Computed values

With r2SCAN, we obtain for Hf4SbAs3Bi4 in I4mm, #107 (remark: doubtful: the cell and its end members may not have kept one structure) an energy of mixing from HfAsBi and HfSbBi in the P4/nmm structure of 22.14 meV/atom.